[ωB97X-D3(BJ)] ligand redistribution IrCl(CO)₃(g) + SiH(CH₃)₃(g) → IrH(CO)₃(g) + SiCl(CH₃)₃(g): reaction entropy at 298 K and 1 bar = 5.8 J/(mol K), zero-point contribution to the reaction enthalpy = -2.2 kJ/mol
[HSE06 on r²SCAN geometries] amorphous oxide of In and Ga in the atomic ratio 1:5, O atom (bonded to 3 Ga; 3.76 Å from the defect) at interstitial H (charge -1; as H on metal; nearest metals Ga at 1.5 Å, In at 2.5 Å, Ga at 2.8 Å, Ga at 2.9 Å and Ga at 3.2 Å) (remark: such values missed their lab check; a learned potential made the glass; usually not the lowest form at this charge): quadrupole coupling C_Q of ¹⁷O = 3.58 MHz
[r²SCAN molecular dynamics] fluorinated m-HfO₂(001) with 7.6 bridging F nm⁻², plus 5.7 nm⁻² O → 2 F replacements, recoil ejection of HfF from the surface, outward-normal kick to HfF (2× Hf-O, 5× Hf-F surface bonds, Hf at −1.61 Å relative to the highest atom), 1.06 nm² cell area, 0 K, one trajectory, 7.658 eV recoil, fragment comprising the kicked atoms and ligands that remained bound to them, less any that dissociated (remark: may be off, as the trajectory didn't conserve energy well): magnetic moment within the departing fragment's atomic spheres (at 20.04 fs) = 0.00 μB, magnetic moment within the departing fragment's atomic spheres (at 41.04 fs) = 0.00 μB, magnetic moment within the departing fragment's atomic spheres (at 65.04 fs) = 0.00 μB, magnetic moment within the departing fragment's atomic spheres (at 98.04 fs) = 0.00 μB, magnetic moment within the departing fragment's atomic spheres (at 137.04 fs) = 0.00 μB, magnetic moment within the departing fragment's atomic spheres (at 188.04 fs) = 0.00 μB
[PBEsol ΔSCF on r²SCAN+rVV10 geometries] clean (110) surface of tantalum, surface Ta atom (bonded to 10 Ta, and to Ru of the adsorbate; 0.1 Å below the adsorbate-free surface's top heavy atom) beside reacted RuO4 (split into ORu (on Ta) and 3 × O (on Ta)), θ = 0.81 nm⁻² (remark: its lab check passed, but had no case like this; other products may be lower): core-level Ta 4f7/2 binding energy (from the Fermi level, calibrated to one measured line) = 21.85 eV, core-level Ta 4f7/2 binding-energy shift (relative to the substrate's own line) = 0.28 eV
[DFT (r2SCAN)] AlSb (F-43m) with Te on 6.25% of the Sb sites (1.1×10²¹ cm⁻³), periodic array of neutral dopants, at the undoped r2SCAN+rVV10 lattice, no spin-orbit coupling (remark: not checked against measurements): shift of the valence band edge on doping (aligned at the host's cores) = -0.106 eV, spectral weight kept by the valence band edge = 97 %, share of the valence band edge on Te = 2.7 %, shift of the conduction band edge on doping (aligned at the host's cores) = -0.088 eV, spectral weight kept by the conduction band edge = 91 %, share of the conduction band edge on Te = 6.4 %
[TASK on r²SCAN geometries] Si₃Ge (P-4m2) at a substitutional Tl doping level of 1.5×10²¹/cm³ (12.5% of Ge positions), ordered-alloy model without spin-orbit coupling, periodic arrangement of neutral dopant atoms, undoped bulk r2SCAN cell dimensions (remark: not checked against measurements): energy of the conduction valley at 0.33 of the way from Γ to Z relative to the band edge (undoped host) = 0.254 eV, change on doping in the energy of the conduction valley at 0.33 of the way from Γ to Z relative to the band edge = 0.051 eV
[RPBE//rev-vdW-DF2] the reaction AlI3* → AlI2* + I* on Al/Ir-terminated IrAl(110) precovered with 7.8 Cl per nm², 1.02 nm² cell (remark: the layer rearranges into a higher form than its reference, and a lower one may exist; the barrier may be too high, as the path starts above the reactants' lowest state; the saddle is mainly another motion than the bond's breaking; the reactant is unbound in this method, so this means little): activation barrier from the adsorbed reactant = 0.56 eV
[DFT (r2SCAN)] α-quartz GeO₂ (space group P3₁21, trigonal), Ge vacancy defect paired with P on the Ge site, charge -1, atom: P with 4 O at 1.47 to 1.60 Å, part of the defect: Bader charge of P (ground state) = 3.75 e
[PBEsol ΔSCF on r²SCAN+rVV10 geometries] bare Pt(111), O atom (bonded to H and C, and to Pt of the surface) of intact adsorbed MeOH, coverage 0.94 per nm² (remark: not checked against measurements): core-level O 1s binding-energy shift (relative to O bonded to H and C in gaseous MeOH, after adding the adsorbate-free surface's work function) = -0.81 eV
[HSE06-D3//r²SCAN+rVV10] ZrCl4 adsorbed on amorphous Si3N4 with 4.3 F and 4.3 NH per nm², coverage 0.86 per nm², intact (remark: not checked against measurements; one small patch, and a learned potential made the glass; the surface is metastable, as it has a lower form): adsorption energy (negative if bound) = -1.16 eV
[LC-ωPBE-D3(BJ)/SMD//B3LYP-D4] Si-Ge bond breaking by HF(aq) plus H₃O⁺(aq) in SiGe modeled as a SiH₂(OH)-GeH₃ cluster, with 3 extra water molecules treated explicitly, 1 mol L⁻¹ preassembled etchant, via an associative pathway (remark: this method missed its lab check; ωB97M-V's barriers for Ge and SiGe are far above those from measured etch rates): Gibbs energy barrier at 25 °C (largest rise from the reactants or any minimum reached first) = 103.6 kJ/mol, log10 of the Eyring rate per bond in s⁻¹ (25 °C, 1 mol/L of preassociated etchant) = -5.3
[rev-vdW-DF2] clean (110) surface of molybdenum, band of the C-O stretch of O bonded to C and two Mo (the higher in wavenumber of 2 such; one mode per cell) at the reacting site after the step W(CO)6 → W(CO)5* + CO*, in-plane cell area of 1.1 nm² (remark: not checked against measurements; the product may have lower forms): infrared intensity (per cell, field normal to the surface) = 13 km/mol
[HSE06 ΔSCF on r²SCAN+rVV10 geometries] bare (0001)-oriented slab of hexagonal La₂O₃, surface O atom (bonded to 3 La, and to C of the adsorbate; 0.5 Å above the adsorbate-free surface's top heavy atom) beside intact adsorbed acetic acid, θ = 0.83 nm⁻² (remark: its lab check passed, but had no case like this; at best metastable, as a reacted form is lower; a little less sure, as it converged slowly): core-level O 1s binding energy (from the vacuum level of the adsorbate-free surface, calibrated to one measured line) = 535.23 eV
[r²SCAN-D4/SMD//B3LYP-D4 with 12 explicit outer waters] ligand substitution reaction [Cr(C₂H₃N₃)(H₂O)₅]³⁺ + C₂H₃N₃ → [Cr(C₂H₃N₃)₂(H₂O)₄]³⁺ + H₂O in water, ligand, in any protonation state: 1,2,4-triazole (remark: the same calculation in ωB97M-V/SMD missed its lab check; the method's mean absolute error on like measurements is 2.9 log units): log10 of the binding constant at 25 °C = 1.5
[transition-state theory on PBEsol] Ni monomer on Al(100) (remark: the same calculation in r2SCAN+rVV10 missed its lab check on barriers; the adatom is metastable, as it's lower once it enters or rearranges the surface; the prefactor is assumed, and may be tenfold off): rate per path of hopping in the easiest direction (25 °C) = 1.7e+06 s⁻¹, rate per path of hopping in the easiest direction (100 °C) = 4.3e+07 s⁻¹, rate per path of hopping in the easiest direction (250 °C) = 1.9e+09 s⁻¹, rate per path of hopping in the easiest direction (400 °C) = 1.7e+10 s⁻¹
[r²SCAN molecular dynamics] α-quartz SiO2(0001) with 9.7 geminal silanols per nm², after 6.3 exchanges per nm² of OH for Cl, one impact of a neutral 50 eV Ar atom, incident along the normal, aimed at a point 0.1 Å from the highest Si atom, on a line that passes 1.97 Å from Cl 2.7 Å above the top and 1.32 Å from H 1.7 Å above the top, slab at 0 K, depths below the host's highest atom, negative above it (remark: the total energy wasn't well conserved; one trajectory, not a mean): kinetic energy of the projectile (at 0.8 fs) = 50.01 eV, kinetic energy of the projectile (at 5 fs) = 49.92 eV, kinetic energy of the projectile (at 9.2 fs) = 49.47 eV, kinetic energy of the projectile (at 13.4 fs) = 48.07 eV, kinetic energy of the projectile (at 17.7 fs) = 46.08 eV, kinetic energy of the projectile (at 22.1 fs) = 45.49 eV
[LAK on r²SCAN geometries] amorphous oxide of In and Zn in the atomic ratio 1:1, Zn atom (bonded to 3 O and 1 H; to 4 O without the defect; 1.71 Å from the defect) at interstitial H (charge -1; as H on metal; nearest metals Zn at 1.7 Å, Zn at 1.7 Å, Zn at 2.1 Å, In at 3.4 Å and Zn at 3.5 Å) (remark: such values missed their lab check; a learned potential made the glass; usually not the lowest form at this charge; includes a lasting rearrangement of the glass): quadrupole coupling C_Q of ⁶⁷Zn = -24.7 MHz
[HSE06 on r²SCAN geometries] C (space group Fd-3m), Co on C's site at the Lomer edge dislocation, Burgers vector 1/2⟨110⟩, line along ⟨110⟩, glide plane (001), core structure: 5/7 ring, one defect per 10.1 Å of line (remark: the same calculation in r2SCAN missed its lab check in Si; the crystal between the cell's cores is strongly sheared): binding energy to the dislocation (positive if they attract, Fermi level at mid-gap, charge -1 at the core and 0 in the bulk) = 5.40 eV, binding energy to the dislocation (positive if they attract, charge +1) = 3.41 eV, binding energy to the dislocation (positive if they attract, charge 0) = 4.95 eV, binding energy to the dislocation (positive if they attract, charge -1) = 6.02 eV, binding energy to the dislocation (positive if they attract, charge -2) = 6.46 eV
[DFT-PBEsol] NiAl (space group Pm3̄m, cubic), randomly distributed substitutional Mo on Ni sites, Ni-site fraction 6%, overall site fraction 2.8/100: density = 6.10 g/cm³, volume change from the perfect crystal with as many sites (uncertain by 0.5 points or more) = 2.3 %
[DFT (r2SCAN)] amorphous oxide of Ga and Zn in the atomic ratio 2:1, Ga atom (bonded to 4 O; 3.36 Å from the defect) at an O vacancy holding one H (charge +1; as H on metal; the missing O was bonded to 3 Ga; nearest metals Ga at 1.8 Å, Ga at 1.9 Å, Ga at 2.8 Å, Ga at 3.5 Å and Ga at 3.7 Å) (remark: such values missed their lab check; a learned potential made the glass; includes a lasting rearrangement of the glass): quadrupole coupling C_Q of ⁷¹Ga = 14.3 MHz, field-gradient asymmetry η = 0.28
[B3LYP-D4/C-PCM with no outer waters] aqueous [Mg(C3H3O4)(H2O)4]⁺, octahedral, singlet, ligand bound by 2 carboxyl O, protonated at carboxyl O; ligand, in any protonation state: malonate: highest harmonic wavenumber = 3841 cm-1
[r²SCAN+rVV10] hydroxylated α-Al2O3(1-102), with 4.1 terminal OH and 4.1 bridging OH per nm², after replacing 5.8 OH per nm² by Cl, surface area of 1.22 nm² per cell (remark: a rebuilt layer, which a real surface needn't reach; the starting surface has a lower form): shift of the vacuum level from the unmodified surface (against the potential deep in the slab) = 1.61 eV
[r²SCAN+rVV10//rev-vdW-DF2] the reaction Al(CH3)3* → Al(CH3)2* + CH3* on Al/Co-terminated CoAl(110) precovered with 14.3 Al per nm², 0.91 nm² cell (remark: the same calculation in rev-vdW-DF2 missed its lab check on clean surfaces' barriers; an adsorbed state may be short-lived; no saddle, as the path falls straight to the products; the slab's lower magnetic state isn't used; DFT didn't follow the whole path; the top lies below the separated reactants or products): energy of the proposed path's top above the separately adsorbed products = 0.19 eV
[DFT (r2SCAN)] Cu (space group Fm3̄m, cubic), (111) cleavage through a layer of substitutional Sn on Cu sites, Γ_Sn = 6.03 nm⁻² (1 per 3 primitive 2D cells), cell charge q = 0, cleaved between atomic planes spaced by 2.06 Å: rigid separation energy (at a rigid opening of 2.2 Å) = 1.769 J/m², rigid separation energy (rigidly separated, far apart) = 1.933 J/m²